| formula | symmetry | theory | remark | energy difference ΔE with respect to the Pm phase [meV per atom] |
|---|---|---|---|---|
| hexagonal tin silicide SnSi<sub>2</sub> | P6/mmm, No. 191 | PET-MAD-S 1.6 (machine-learned potential) | doubtful: it relaxed to a cell whose proportions differ from the given one's by over 8% | 470.2 |